Computed values

Task: estimate the PBEsol on r²SCAN+rVV10 geometries result for a self-supporting (110)-cut sheet of orthorhombic HfO2 (polar space group Pmn2_1, No. 31) made up of 5 layers of cations (indices referred to a 3.4 × 5.1 × 3.8 Å cell, in-plane lattice parameters optimized, as-cut areas used, clean surfaces) (remark: not checked against measurements).
Answer: energy of the parent bulk crystal relative to the bulk monoclinic (P21/c) phase 115.1 meV per cation

Q: What does one-shot HSE06 on r²SCAN+rVV10 orbitals and geometries give for a slab model of the tetragonal ZrO2 (110) surface (P42/nmc, free-standing, 6 cation layers) (HF adsorbed on both surfaces at 1 per 26 Å² each, indexed to lattice parameters 3.6, 3.6 and 5.2 Å) (remark: not checked against measurements)?
A: The energy of the parent bulk crystal relative to the bulk monoclinic (P21/c) phase is 96.6 meV per cation.

Q: What does PBEsol on r²SCAN+rVV10 geometries give for a slab model of the tetragonal Hf0.5Zr0.5O2 (110) surface (P42/nmc, free-standing, 12 cation layers) (hkl relative to a 3.6 Å × 3.6 Å × 5.2 Å cell, alternating Hf and Zr cation planes, unpassivated) (remark: not checked against measurements)?
A: The energy of the parent bulk crystal relative to the bulk monoclinic (P21/c) phase is 106.6 meV per cation.